Calculated properties

Calculations on a (100)-oriented film of NaHS (~11 Å thick, indexed on the ordered crystal's axes, outermost Na replaced by Ag) with GGA-PBEsol yield an electron affinity χ of 4.01 eV.
Calculations on a nanosheet of Bi3SbSe6 with PBE+D4 (remark: doubtful) yield an electron affinity χ of 5.13 eV.
With GGA-PBEsol, we obtain for a nanosheet of GeSe an electron affinity χ of 3.51 eV.
With r²SCAN, we obtain for a (001) slab of HfSnO4 in P2_1/m (film 13.6 angstroms in thickness) an electron affinity χ of 4.15 eV.
With DFT-LDA, we obtain for a (0001) film of Si3N4 (about 7 Å thick) an electron affinity χ of 4.17 eV.
With DFT-LDA, we obtain for the (010) surface of Cd3SeTe2 in Imm2 (20.2 Å film) an electron affinity χ of 4.78 eV.
Calculations on a (100) slab of GaAl4Sb5 in Imm2 (film 6.5 angstroms in thickness) with SCAN yield an electron affinity χ of 4.85 eV.
With HSE, we obtain for the (11-20) surface of InAlPAs in R3m (8.2 Å film) an electron affinity χ of 3.71 eV.
With GGA-PBEsol, we obtain for a (100) slab of Ag2InAlSe4 in I-4 (film 12.0 angstroms in thickness) an electron affinity χ of 5.29 eV.
With GGA-PBE, we obtain for a nanosheet of CdHfCl6 in R3 (2L) (remark: doubtful: the reference from which the result counts may be unsound) an electron affinity χ of 4.34 eV.
With HSE, we obtain for a nanosheet of Pt4Te3SSe4 (remark: doubtful) an electron affinity χ of 3.83 eV.
Calculations on a nanosheet of 3R-WS2 (5L) with PBE+D3(BJ) (remark: doubtful) yield an electron affinity χ of 3.87 eV.